With r²SCAN, we obtain for triclinic Na2HPO4·H2O [P-1, No. 2] (at 300 kelvin) a heat capacity weighted anharmonic linewidth percent of frequency of 4.6.

Calculations on monoclinic Fe-Pd-Al compound Fe3PdAl4 [P2/m, No. 10] with r2SCAN + SOC yield a magnetic anisotropy constant of 0.073 MJ/m³ and a magnetic anisotropy energy of 0.016 meV per magnetic atom.

With HSE06, we obtain for K2PaWO6 [Fm-3m] a calculated band gap of 0.33 eV.

Calculations on tetragonal Sr-Ni-Au-Ga compound SrNiAuGa2 [P4/nmm, No. 129] with r²SCAN yield a universal anisotropy index of 0.54.

Calculations on rhombohedral calcium lanthanum manganese oxide CaLa2MnO6 [R-3, No. 148] with r2SCAN + SOC yield an orbital moments (spins along [−0.13 0.23 1], Mn) of -0.016 μB and an orbital moments (spins along [1 0.88 0], Mn) of -0.014 μB.

With r²SCAN, we obtain for the 193Ir Mössbauer parameters of tetragonal iron iridium germanide Fe6IrGe [P4/mmm, No. 123] a quadrupole splitting (Ir) of -0.69 mm/s, a field gradient Vzz (Ir) of -4.48 ×10²¹ V/m² and a field gradient's asymmetry (Ir) of 0.00.

Calculations on rhombohedral Sr6YFeB6O18 [R-3, No. 148] with r2SCAN + SOC yield an orbital moments (spins along c, Fe) of 0.015 μB and an orbital moments (spins along a, Fe) of 0.015 μB.

Calculations on MgRuPtSn [Pmmm] with r²SCAN yield a field gradient Vzz (Pt) of 20.9 ×10²¹ V/m² and a field gradient's asymmetry (Pt) of 0.49.

With r2SCAN+rVV10, we obtain for a silica(001) (I-42d)/cadmium uranate (010) stack a work of separation of 1.08 J/m².

With r2SCAN with HSE06 band edges, we obtain for O on the F site (OF) in monoclinic Sr3B6O11F2 [P21, No. 4] (site 2a: 0.34 0.44 0.9) a transition level above valence band (0/-1) of 2.09 eV and a transition level below conduction band (0/-1) of 5.15 eV.

With r2SCAN + SOC, we obtain for MnCrCl6 [C2] a magnetic anisotropy constant of 0.0098 MJ/m³ and a magnetic anisotropy energy of 0.0056 meV per magnetic atom.

With r2SCAN with HSE06 band edges, we obtain for B on Mg's site in MgO [Fm-3m] (in the growth that favours it most) a formation energy with Fermi level at valence band top (charge +1) of -0.94 eV.